Simulation summary

With r2SCAN+U, we obtain for monoclinic Mn<sub>7</sub>Si<sub>3</sub>O<sub>14</sub> (P2<sub>1</sub>) a nearest neighbours (Si–O) of 1.60 Å and a nearest neighbours (Mn–O) of 1.84 Å.
Calculations on tetragonal AlZr<sub>2</sub>Mg (P4/mmm) with DFT (r2SCAN) yield a nearest neighbours (Mg–Zr) of 3.05 Å and a nearest neighbours (Zr–Al) of 3.05 Å.
With DFT (r2SCAN), we obtain for tetragonal IrCaSiN (P4/nmm) a nearest neighbours (Si–N) of 1.67 Å, a nearest neighbours (Ca–N) of 2.31 Å and a nearest neighbours (Ir–Si) of 2.36 Å.
With DFT (r2SCAN), we obtain for Zn2(HPO3)2·5H2O (P-1) a nearest neighbours (H–O) of 0.97 Å, a nearest neighbours (H–P) of 1.40 Å, a nearest neighbours (P–O) of 1.50 Å and a nearest neighbours (Zn–O) of 1.95 Å.
With r2SCAN+rVV10, we obtain for monoclinic C<sub>14</sub>H<sub>14</sub>CdN<sub>4</sub>S<sub>2</sub> (P2<sub>1</sub>/c) a nearest neighbours (N–H) of 1.02 Å, a nearest neighbours (C–H) of 1.08 Å, a nearest neighbours (C–N) of 1.17 Å, a nearest neighbours (C–C) of 1.39 Å, a nearest neighbours (C–S) of 1.64 Å and a nearest neighbours (Cd–N) of 2.28 Å.
Calculations on monoclinic BiTmCl<sub>6</sub> (C2) with r2SCAN+rVV10 yield a nearest neighbours (Tm–Cl) of 2.60 Å and a nearest neighbours (Bi–Cl) of 2.72 Å.
Calculations on calcium sulfite hemihydrate (Ca<sub>2</sub>(SO<sub>3</sub>)<sub>2</sub>·H<sub>2</sub>O) with DFT (r2SCAN) yield a nearest neighbours (H–O) of 0.98 Å, a nearest neighbours (S–O) of 1.52 Å and a nearest neighbours (Ca–O) of 2.30 Å.
Calculations on BaAuSe2 (P4mm) with r2SCAN+rVV10 yield a nearest neighbours (Au–Se) of 2.59 Å and a nearest neighbours (Ba–Se) of 3.33 Å.